First-principles data

RP Sr3Ti2O7, (001) film at -2% biaxial strain, space group Ccce, the ideal Ruddlesden-Popper cell's axes a ≤ b
functional: DFT-PBEsol
remark: the same calculation in PBEsol on the r2SCAN+rVV10 structure missed its lab check
optical dielectric constant ε_opt (E ∥ a): 5.59
electronic dielectric constant ε∞ along b: 5.59
high-frequency relative permittivity parallel to the c axis: 5.21

rutile TiO2 with 1 Ge for Ti in 8 formula units, (110) film clamped to the lattice of SnO2, space group P1, the ideal rutile cell's axes a ≤ b
functional: DFT-PBEsol
remark: the same calculation in PBEsol on the r2SCAN+rVV10 structure missed its lab check; for one orientation of the dopants
optical dielectric constant ε_opt (E ∥ a): 6.36
electronic dielectric constant ε∞ along b: 6.32
high-frequency relative permittivity parallel to the c axis: 6.97

anatase-type TiO2, (001) film coherently strained by +1% in plane, I41/amd, crystal frame of undistorted anatase with a ≤ b
functional: DFT (LDA)
remark: the same calculation in PBEsol on the r2SCAN+rVV10 structure missed its lab check
optical dielectric constant ε_opt (E ∥ a): 6.92
electronic dielectric constant ε∞ along b: 6.92
high-frequency relative permittivity parallel to the c axis: 6.35

anatase TiO2 with 1 Mg for Ti and 2 F for O in 16 formula units, lowest arrangement found, stress-free, space group C2, the ideal anatase cell's axes a ≤ b
functional: DFT (LDA)
remark: the same calculation in PBEsol on the r2SCAN+rVV10 structure missed its lab check
optical dielectric constant ε_opt (E ∥ a): 6.40
electronic dielectric constant ε∞ along b: 6.40
high-frequency relative permittivity parallel to the c axis: 5.76

perovskite SrTiO3 with 1 Al and 1 Nb both substituting for Ti per 8 formula units, lowest-energy configuration found, zero stress, space group Pm, pseudocubic axes with a ≤ b ≤ c
functional: PBEsol on r2SCAN+rVV10 geometries
remark: this method missed its lab check
optical dielectric constant ε_opt (E ∥ a): 5.81
electronic dielectric constant ε∞ along b: 5.81
high-frequency relative permittivity parallel to the c axis: 5.93

TiO2:In,Li (rutile, 2 In_Ti + 2 Li_i in 8 f.u.), lowest in energy of the arrangements tried, relaxed to σij = 0, C2 space group, indexed on the ideal rutile cell with a ≤ b
functional: DFT-PBEsol
remark: the same calculation in PBEsol on the r2SCAN+rVV10 structure missed its lab check
optical dielectric constant ε_opt (E ∥ a): 5.53
electronic dielectric constant ε∞ along b: 5.62
high-frequency relative permittivity parallel to the c axis: 6.53

SrZrO3 in its perovskite form, coherent (110) layer, biaxial misfit strain um = +2%, Pnma phase, pseudo-cubic axes ordered a ≤ b
functional: DFT (LDA)
remark: the same calculation in PBEsol on the r2SCAN+rVV10 structure missed its lab check
optical dielectric constant ε_opt (E ∥ a): 4.68
electronic dielectric constant ε∞ along b: 4.68
high-frequency relative permittivity parallel to the c axis: 4.65

anatase-phase TiO2 in which 4 Al and 4 Sb replace Ti atoms in a cell of 8 formula units, energetically most favorable arrangement found, stress-free (P2/c), referred to the ideal anatase cell with a ≤ b
functional: DFT-PBEsol
remark: the same calculation in PBEsol on the r2SCAN+rVV10 structure missed its lab check
optical dielectric constant ε_opt (E ∥ a): 3.68
electronic dielectric constant ε∞ along b: 3.68
high-frequency relative permittivity parallel to the c axis: 3.83

rutile TiO2 supercell (8 formula units) with 1 Si substituting for Ti, fully strained epitaxial (101) film on SnO2, P1 phase, ideal rutile axes
functional: DFT (LDA)
remark: the same calculation in PBEsol on the r2SCAN+rVV10 structure missed its lab check
optical dielectric constant ε_opt (E ∥ a): 5.81
electronic dielectric constant ε∞ along b: 5.77
high-frequency relative permittivity parallel to the c axis: 7.63

TiO2 in the rutile structure with Al on 1 of the Ti sites and F on 1 of the O sites in 8 formula units, most stable of the configurations tested, unstressed, monoclinic Cm, axes as in ideal rutile with a ≤ b
functional: DFT-PBEsol
remark: the same calculation in PBEsol on the r2SCAN+rVV10 structure missed its lab check
optical dielectric constant ε_opt (E ∥ a): 6.25
electronic dielectric constant ε∞ along b: 6.25
high-frequency relative permittivity parallel to the c axis: 7.35

perovskite SrTiO3 with 5 Hf for Ti in 8 formula units, one quasi-random cell, stress-free, space group P1, pseudocubic axes a ≤ b ≤ c
functional: PBEsol on r2SCAN+rVV10 geometries
remark: this method missed its lab check
optical dielectric constant ε_opt (E ∥ a): 4.89
electronic dielectric constant ε∞ along b: 4.90
high-frequency relative permittivity parallel to the c axis: 5.00

rutile TiO2 with 2 Mg for Ti and 2 O vacancies in 8 formula units, lowest arrangement found, stress-free, space group P1, the ideal rutile cell's axes a ≤ b
functional: DFT-PBEsol
remark: the same calculation in PBEsol on the r2SCAN+rVV10 structure missed its lab check; the rutile cell is probably only metastable
optical dielectric constant ε_opt (E ∥ a): 5.01
electronic dielectric constant ε∞ along b: 5.12
high-frequency relative permittivity parallel to the c axis: 5.23

anatase-phase TiO2 in which 1 Sc and 1 V replace Ti atoms in a cell of 8 formula units, energetically most favorable arrangement found, stress-free (P-42m), referred to the ideal anatase cell with a ≤ b
functional: DFT-PBEsol
remark: the same calculation in PBEsol on the r2SCAN+rVV10 structure missed its lab check
optical dielectric constant ε_opt (E ∥ a): 6.88
electronic dielectric constant ε∞ along b: 6.88
high-frequency relative permittivity parallel to the c axis: 6.42

perovskite NaTaO3, (001) film at +1% biaxial strain, space group P21/m, pseudocubic axes a ≤ b
functional: PBEsol on r2SCAN+rVV10 geometries
remark: this method missed its lab check
optical dielectric constant ε_opt (E ∥ a): 5.30
electronic dielectric constant ε∞ along b: 5.29
high-frequency relative permittivity parallel to the c axis: 5.25

MgO in the B1 (NaCl) phase, (111) film at 0% biaxial strain, space group Fm-3m, pseudocubic axes a ≤ b ≤ c
functional: DFT-PBEsol
remark: the same calculation in PBEsol on the r2SCAN+rVV10 structure missed its lab check
optical dielectric constant ε_opt (E ∥ a): 3.17
electronic dielectric constant ε∞ along b: 3.17
high-frequency relative permittivity parallel to the c axis: 3.17

rutile TiO2 supercell (8 formula units) with 4 Hf substituting for Ti, single SQS, zero stress, space group Cm, ideal rutile axes with a ≤ b
functional: DFT-PBEsol
remark: the same calculation in PBEsol on the r2SCAN+rVV10 structure missed its lab check
optical dielectric constant ε_opt (E ∥ a): 5.62
electronic dielectric constant ε∞ along b: 5.62
high-frequency relative permittivity parallel to the c axis: 6.56

perovskite CaHfO3, (001) film at -2% biaxial strain, space group P21/m, pseudocubic axes a ≤ b
functional: DFT (LDA)
remark: the same calculation in PBEsol on the r2SCAN+rVV10 structure missed its lab check
optical dielectric constant ε_opt (E ∥ a): 4.51
electronic dielectric constant ε∞ along b: 4.41
high-frequency relative permittivity parallel to the c axis: 4.54

(001)-stacked superlattice of perovskite-structured SrTiO3 and CaTiO3, 1 and 1 cation planes in turn, stress-free, space group Pmc21, pseudocubic axes a ≤ b
functional: PBEsol on r2SCAN+rVV10 geometries
remark: this method missed its lab check
optical dielectric constant ε_opt (E ∥ a): 6.12
electronic dielectric constant ε∞ along b: 6.12
high-frequency relative permittivity parallel to the c axis: 6.22

Zr-alloyed SrTiO3 perovskite with 3 Zr on the Ti sublattice per 8 formula units, one quasirandom arrangement, vanishing stress tensor, sp. gr. P1, pseudocubic directions labeled so that a ≤ b ≤ c
functional: DFT (LDA)
remark: the same calculation in PBEsol on the r2SCAN+rVV10 structure missed its lab check
optical dielectric constant ε_opt (E ∥ a): 5.45
electronic dielectric constant ε∞ along b: 5.47
high-frequency relative permittivity parallel to the c axis: 5.49

rutile TiO2 with 1 Ga for Ti and 1 V for Ti in 8 formula units, lowest arrangement found, stress-free, space group P1, the ideal rutile cell's axes a ≤ b
functional: DFT-PBEsol
remark: the same calculation in PBEsol on the r2SCAN+rVV10 structure missed its lab check
optical dielectric constant ε_opt (E ∥ a): 6.55
electronic dielectric constant ε∞ along b: 6.65
high-frequency relative permittivity parallel to the c axis: 7.81

TiO2 in the rutile structure with Zn on 1 of the Ti sites and F on 2 of the O sites in 8 formula units, lowest-energy config. found, stress = 0, SG C2/m, ideal rutile axes a ≤ b
functional: DFT (LDA)
remark: the same calculation in PBEsol on the r2SCAN+rVV10 structure missed its lab check
optical dielectric constant ε_opt (E ∥ a): 6.27
electronic dielectric constant ε∞ along b: 6.27
high-frequency relative permittivity parallel to the c axis: 7.45

TiO2 in its rutile form, (110) film strained 25% of the way to the lattice of MoO2, space group Imma, the ideal rutile cell's axes a ≤ b
functional: DFT-PBEsol
remark: the same calculation in PBEsol on the r2SCAN+rVV10 structure missed its lab check
optical dielectric constant ε_opt (E ∥ a): 7.04
electronic dielectric constant ε∞ along b: 7.04
high-frequency relative permittivity parallel to the c axis: 8.69

RP Ca3Ti2O7, (001) film at -2% biaxial strain, space group Cmc21, the ideal Ruddlesden-Popper cell's axes a ≤ b
functional: PBEsol on r2SCAN+rVV10 geometries
remark: this method missed its lab check
optical dielectric constant ε_opt (E ∥ a): 5.62
electronic dielectric constant ε∞ along b: 5.62
high-frequency relative permittivity parallel to the c axis: 5.27

rocksalt MgO with 4 Mg replaced by Be in a supercell of 16 formula units, single SQS, (001) film under 0% biaxial strain, space group P1, pseudocubic axes a ≤ b
functional: DFT (LDA)
remark: the same calculation in PBEsol on the r2SCAN+rVV10 structure missed its lab check
optical dielectric constant ε_opt (E ∥ a): 3.14
electronic dielectric constant ε∞ along b: 3.15
high-frequency relative permittivity parallel to the c axis: 3.14